First-principles data

Task: estimate the r²SCAN result for the (31-2) surface of X2-Y2SiO5 in C2/c.
Answer: surface energy 1.3 J/m2

Task: estimate the r²SCAN result for the La3Ni2B2N3 (001) surface in I4/mmm (spin polarization neglected).
Answer: surface energy 0.9 J/m2

Task: estimate the r²SCAN result for the (001) surface plane of calcium rhodium silicide CaRhSi2 in Cmcm.
Answer: surface energy 1.2 J/m2

Q: What does r2SCAN+rVV10 give for the Ga3PSe3 (110) surface in Pmn21?
A: The surface energy is 0.6 J/m2.

Q: What does r2SCAN+rVV10 give for the ScB3O6 (11-1) surface in C2?
A: The surface energy is 0.9 J/m2.

Q: What does r²SCAN give for the Sc6AsS3 (10-1) surface in C2/m?
A: The surface energy is 0.8 J/m2.

Task: estimate the PBEsol result for the (131) surface plane of hafnium aluminum oxide Hf3AlO in Cmcm.
Answer: surface energy 2.0 J/m2

Task: estimate the r²SCAN result for the KBaBP2O8 (100) surface in Cc.
Answer: surface energy 0.6 J/m2

Q: What does r2SCAN+rVV10 give for the (0001) surface plane of scandium hafnium antimonide Sc3Hf2Sb3 in P63/mcm?
A: The surface energy is 1.5 J/m2.

Q: What does r²SCAN give for the (111) surface plane of calcium nickel ruthenium carbide Ca4Ni2RuC5 in C2/m?
A: The surface energy is 1.0 J/m2.

Task: estimate the r²SCAN result for the (0001) surface of Cd2MnSnO6 in R3.
Answer: surface energy 0.7 J/m2

Q: What does r²SCAN give for the (311) surface plane of Fe3Al intermetallic in Fm-3m?
A: The surface energy is 2.2 J/m2.